Simulation summary

Task: estimate the PBEsol result for a lone Ru adatom on an Sb-doped Ru(0001) surface (1/4 of top-layer sites substituted) (remark: not checked against measurements; functionals disagree on its spin; the added element's arrangement is assumed).
Answer: barrier for exchange with a surface atom 0.740 eV

Task: estimate the r2SCAN result for θ-CuAl₂(001) (Al-terminated)/WC-type TaN(0001) (N-terminated) CSL interface with P in place of Cu (on the most loosely packed Cu site, 1.08 nm²/solute, 3:15 matched surface cells, rotated 15°, TaN strained by 0.1%/-3.7%) (remark: not checked against measurements; an idealized interface, with no sites tried inside the TaN; the solute relaxes over 1 Å off that site).
Answer: segregation energy from a substitutional site in bulk CuAl2 (negative if bound) -0.86 eV

Task: estimate the PBEsol ΔSCF on r²SCAN+rVV10 geometries result for a C atom (in C2H5; bonded to 3 H and C; one of 2 alike) of the adsorbed product of the step ZnEt* → Zn* + Et* (earlier: ZnEt2 dissociates at its bond to Et) on uncovered (111) face of platinum (at a coverage of 0.94/nm²) (remark: its lab check passed, but had no case like this; the program warned about the relaxation's electronic state; the product may have lower forms).
Answer: core-level C 1s binding energy (from the Fermi level, calibrated to one measured line) 283.65 eV

Q: What does HSE06 on r²SCAN geometries give for an O atom (neighbours Ga at 1.92 Å (which has 4 O), Ga at 1.94 Å (4 O), In at 2.34 Å (5 O), In at 2.38 Å (6 O); 3.14 Å from the defect) at an O vacancy with two H 2.4 and 2.7 Å away (charge +1; as H2; the missing O was bonded to 1 In, 1 Ga and 1 Zn; the metals nearest to the vacant site are Ga at 2.0 Å, Zn at 2.0 Å, In at 2.9 Å, Ga at 3.1 Å and Ga at 3.2 Å) in In-Ga-Zn oxide (amorphous, 1:2:1 metal atomic ratio) (remark: a learned potential made the glass; this form is never the stable one in HSE06)?
A: The net s spin on the atom (in its PAW sphere) is 0.004 electrons and the net p spin on the atom (in its PAW sphere) is 0.045 electrons.

Q: What does rev-vdW-DF2 give for the reaction Rh(CH2CHCHCH2)(Cp)* → Rh(CH2CHCHCH2)* + (Cp)* on Rh(211) precovered with 11.2 H per nm² (surface cell area 1.78 nm²)?
A: The Rh-C distance in the transition state (breaking bond) is 2.52 Å, the magnitude of the transition state's imaginary frequency (rigid slab) is 39 cm-1, the net Bader charge on the adsorbate in the transition state is -0.08 e and the zero-point correction to the forward barrier is -0.04 eV.

Q: What does HSE06 give for the vacancy-silicon pair (v_As–Si_Ga) in zinc-blende GaAs (space group F4̄3m) (most favourable atomic arrangement for each defect charge)?
A: The relaxation volume (charge 0) is -17.2 Å³, the slope of the formation energy with tensile biaxial strain in the (001) plane (charge 0, minimum over orientations) is 44 meV/%, the slope of the formation energy with tensile biaxial strain in the (001) plane (charge 0, maximum over orientations) is 179 meV/%, the slope of the formation energy with tensile strain under uniaxial stress along [110] (charge 0, minimum over orientations) is -5 meV/% and the slope of the formation energy with tensile strain under uniaxial stress along [110] (charge 0, maximum over orientations) is 163 meV/%.

Q: What does ωB97X-D3(BJ) give for Sb(N(CH₃)₂)3 + NH₂ → Sb(CH₃NCH₂)(N(CH₃)₂)2 + NH₃ (gas-phase abstraction)?
A: The C-H distance (reacting bond in the first reactant) is 1.11 Å, the C-H Mayer bond order (reacting bond in the first reactant) is 0.95, the Hirshfeld charge on the Sb in the first reactant is 0.45 e and the Hirshfeld charge on the C at the reaction site in the first reactant is -0.08 e.

Task: estimate the r²SCAN+rVV10 result for the band of the symmetric C-H stretch of CH3 bonded to C (mixed with the antisymmetric C-H stretch of CH3 bonded to N; one mode per cell) at the reacting site before the step O-Hf(NEtMe)(OH)2* + H2O → O-Hf(OH)3* + HNEtMe (earlier: Hf(NEtMe)4 binds at O-H and loses NEtMe as HNEtMe, then H2O replaces the grafted group's NEtMe with OH, releasing HNEtMe (twice)) on Q³ α-cristobalite SiO₂(101) surface (4.9 SiOH nm⁻²) (cell area 1.6 nm²) (remark: not checked against measurements).
Answer: infrared intensity (per cell, field normal to the surface) 5.4 km/mol